compound & symmetry & case & theory & remark & result & experimental value \\
\hline
orthorhombic NaOH (caustic soda) & Pbcm & neutral H vacancy, 24-site supercell & DFT (PBEsol) & - & average outward breathing displacement of the defect's nearest neighbours 0.145 angstrom; maximum change in position of a host atom 0.209 angstrom & - \\
orthorhombic Ti₂TaNi₂PdGe₃ & Amm2 & - & DFT (PBEsol) & - & average distance from Ni to its 4 nearest neighbors 2.385 angstrom & - \\
RuNiAl2 & P4/mmm & neutral Ni vacancy, 32-atom cell & DFT (PBE) & - & D(E) averaged from about 0.4 eV below to about 0.4 eV above EF 0.381 states/eV per atom & - \\
trigonal Ti₂TaWN₄ & P3m1 & C substituting for N (next to 3 Ti and 3 W), 1 of 16 replaced & WC & doubtful: it includes the strain energy of another functional's geometry & energy of substitution 1.6 eV & - \\
rhombohedral CaCdF₄ & R-3m & (11-20) face, t_film = 7.6 Å & PET-MAD-S 1.6 (machine-learned potential) & - & surface energy 0.7 J m⁻² & - \\
Hf₃Se₅S & - & sheet & optB88-vdW & - & electron affinity (EA) 5.1 eV & - \\
orthorhombic Ti₂HfCN₂ & Imm2 & Pb substituting for Ti (site 2 of 2), 1 of 10 replaced & DFT (r2SCAN) & - & lattice parameter a 3.148 angstrom; b-axis length 4.411 angstrom; unit-cell parameter c 9.453 angstrom; mean dopant-site bond length (CN = 6) 2.364 angstrom; relative change in mean atomic volume 4.092 % & - \\
orthorhombic CoNi₃Si₈ & Cmmm & neutral N interstitial defect, 24 atoms per supercell, pure elements as reference & MACE-MPA-0 (machine-learned potential) & - & formation energy E_f 1.0 eV & - \\
orthorhombic Ir₇Pt & Cmmm & - & DFT (r2SCAN) & - & D(E) averaged from about 0.4 eV below to about 0.4 eV above EF 0.994 states/eV per atom & - \\
TaVN2 & P-6 & - & revTPSS & - & D(E) averaged from about 0.4 eV below to about 0.4 eV above EF 0.231 states/eV per atom & - \\
Ta3NbC3Si & Immm & neutral C vacancy (next to 2 Nb and 4 Ta), 32-atom cell, from the pure elements & DFT (r2SCAN) & - & formation energy E_f 0.6 eV & - \\
MoSi2-type Au2Al & I4/mmm & (001) surface, 8.7 Å film & DFT (r2SCAN) & - & D(E) averaged from about 0.2 eV below to about 0.2 eV above EF 0.319 states/eV per atom & - \\
GeSi4C & P3m1 & (11-20) surface, 7.3 Å film & DFT (PBE) & doubtful: it includes the strain energy of another functional's geometry & surface energy 1.1 J m⁻² & - \\
trigonal Zr₂S₃Te & P3m1 & neutral S vacancy (site 1 of 3), 24 atoms per supercell, pure elements as reference & PBE+D3(BJ) & - & formation energy E_f 4.0 eV & - \\
SnGeSeTe & R3m & (11-20) surface, 6.3 Å film & DFT (PBEsol) & - & calculated energy band gap 0.3 eV & - \\
orthorhombic W₂SSe₃ & Pmn2₁ & neutral S interstitial, 24-site supercell & PBE+D3(BJ) & - & calculated width of the largest electronic gap close to EF 0.686 eV; calculated E_gap (HOMO-LUMO) 0.686 eV & - \\
trigonal MoSSe & P3m1 & sheet, layer count 2 & r2SCAN+D3(BJ) & - & average nearest-neighbour interatomic distance 2.446 angstrom; thickness between the outermost atoms 9.663 angstrom; average spacing between neighboring layers 6.508 angstrom & - \\
Hf3ZrO8 & P-42m & neutral Hf vacancy (site 2 of 2), 24-atom cell & DFT (PBE) & - & net spin magnetization integrated over the cell 4 μ_B; largest on-site spin moment 0.560 μ_B & - \\
Cu3In2AlO6 & C2/m & - & SevenNet-0 (machine-learned potential) & - & K0 135 GPa & - \\
tetragonal Y₂CaSe₄ & I4₁/amd & Zr substituting for Y, 1 of 8 replaced & DFT (PBE) & - & lattice parameter a 8.477 angstrom; unit-cell parameter c 11.92 angstrom; mean dopant-site bond length (CN = 6) 2.763 angstrom; relative change in mean atomic volume -1.479 % & - \\
trigonal CsRbCl₂ & P-3m1 & (10-10) face, t_film = 4.0 Å & DFT (PBE) & doubtful: it includes the strain energy of another functional's geometry & surface energy 0.2 J m⁻² & - \\
rhombohedral CdS (cadmium monosulfide) & R3m & In substituting for Cd, biaxial ε∥ = -0.75% on (111), doping level 1/16 & DFT (PBEsol) & - & lattice parameter a 4.094 angstrom; unit-cell parameter c 10.22 angstrom; mean dopant-site bond length (CN = 4) 2.510 angstrom; relative change in mean atomic volume 0.768 % & - \\
orthorhombic Ta₂O₅ (ditantalum pentoxide) & Cmmm & (010) face, t_film = 19.5 Å & DFT (PBEsol) & - & electron affinity (EA) 4.7 eV & Ta2O5 (phase not stated): electron affinity 3.3 eV \\
CrB-type HfNi & - & - & DFT (PBEsol) & - & atomic volume 16 A^3/atom & - \\